Computed values

ScHfPd₆ in No. 194, La-on-Sc substitution (La_Sc), 1 in 4 | DFT (r2SCAN) | substitution energy: 0.70 eV
LaCu₂Bi₂S₂O₄ in No. 12, B-on-S substitution (B_S), 1 in 8 | SG4 (remark: doubtful: it includes the strain energy of another functional's geometry) | substitution energy: 2.41 eV
iridium in No. 139, substitutional Re impurity (Re_Ir), 1 in 36 | r2SCAN-L (remark: doubtful: it includes the strain energy of another functional's geometry) | substitution energy: -0.66 eV
MgCu₂Zn₄ in No. 139, Ga-on-Mg substitution (Ga_Mg), 1 in 4 | DFT (r2SCAN) | substitution energy: 0.84 eV
BaLaAgS₃ in No. 63, Br-on-S substitution (Br_S) (5-fold site), 1 in 18 | r2SCAN+D3(BJ)-ATM | substitution energy: 0.81 eV
Ti₂Pd₃ in No. 12, In-on-Ti substitution (In_Ti), 1 in 12 | DFT (PBEsol) | substitution energy: 0.11 eV
In₇NP₃As₃ in No. 44, Ti-on-In substitution (Ti_In) (site 7 of 7), 1 in 14 | r2SCAN+D3(BJ) (remark: doubtful: it includes the strain energy of another functional's geometry) | substitution energy: -0.11 eV
Rb₂NaHgF₆ in No. 225, Ag-on-Hg substitution (Ag_Hg), 1 in 4 | r2SCAN+SOC (remark: doubtful: it includes the strain energy of another functional's geometry) | substitution energy: 0.20 eV
Hg2STe in I-42d, Se substituting for S, 1 in 8 | hybrid DFT (HSE06) | substitution energy: -0.17 eV
B₂PSb in No. 160, Ge-on-P substitution (Ge_P) (site 2 of 2), 1 in 18 | r2SCAN+SOC (remark: doubtful: it includes the strain energy of another functional's geometry) | substitution energy: 0.72 eV
WGeSi in No. 42, Ni-on-Si substitution (Ni_Si) (site 2 of 3), 1 in 12 | hybrid DFT (HSE06) | substitution energy: 1.42 eV
karrooite (magnesium dititanate) in No. 63, C-on-O substitution (C_O) (next to 2 Mg and 2 Ti), 1 in 30 | r2SCAN+rVV10 | substitution energy: 9.22 eV
tetragonal copper cadmium germanium selenide, Li-on-Cd substitution (Li_Cd), 1 in 4 | hybrid DFT (HSE06) (remark: doubtful: it includes the strain energy of another functional's geometry) | substitution energy: -0.23 eV
La₄PtSeS₂ in No. 10, Br-on-S substitution (Br_S) (site 1 of 2), 1 in 8 | PET-MAD-S 1.6 (machine-learned potential) | substitution energy: 1.82 eV
Ge₂Si₅C in No. 8, Sn-on-Si substitution (Sn_Si) (site 4 of 5), 1 in 30 | hybrid DFT (HSE06) | substitution energy: 0.17 eV
MgScPtCu in No. 216, Ga-on-Pt substitution (Ga_Pt), 1 in 8 | GAM (remark: doubtful) | substitution energy: 0.58 eV
Ga₃Al₄P₄As₃ in No. 160, Te-on-P substitution (Te_P) (site 2 of 4), 1 in 12 | DFT-LDA (remark: doubtful: it includes the strain energy of another functional's geometry) | substitution energy: 1.27 eV
Ag₃In in No. 12, Zn-on-In substitution (Zn_In), 1 in 8 | hybrid DFT (HSE06) | substitution energy: 0.18 eV
L12 MnPt3 in Pm-3m, Pd substituting for Pt, 1 in 24 | PET-OMat-S (machine-learned potential) | substitution energy: 0.14 eV
ZrTiGe in No. 139, W-on-Ti substitution (W_Ti), 1 in 10 | hybrid DFT (HSE06) | substitution energy: 0.12 eV
CaB2H8 in P42/m, Sr substituting for Ca, 1 in 4 | AM05 | substitution energy: -0.25 eV
ordered CaPd₂Sn₀.₅Si₁.₅ in No. 115, Ga-on-Si substitution (Ga_Si) (5-fold site), 1 in 12 | hybrid DFT (HSE06) (remark: doubtful: it includes the strain energy of another functional's geometry) | substitution energy: 0.07 eV
BaSrHgSn in No. 216, Bi-on-Sn substitution (Bi_Sn), 1 in 8 | r2SCAN+D3(BJ)-ATM | substitution energy: -0.46 eV
ScInS₂ in No. 194, P-on-S substitution (P_S), 1 in 16 | DFT (PBEsol) | substitution energy: 2.02 eV